First-principles data

RaGaO6I (P312) | HSE06+BSE | binding energy of the lowest direct exciton: 1.344 eV | refractive index at 589 nm with excitons: 1.868